Simulation summary

Crystal, Method, Valence band offset Ev(SrO) − Ev(Ba3GeO) [eV], Conduction band offset Ec(SrO) − Ec(Ba3GeO) [eV]
"cubic SrO (100)/orthorhombic Ba3GeO (010) junction, coincidence cell 2", r²SCAN+rVV10 with HSE06 band edges, -3.40, 0.790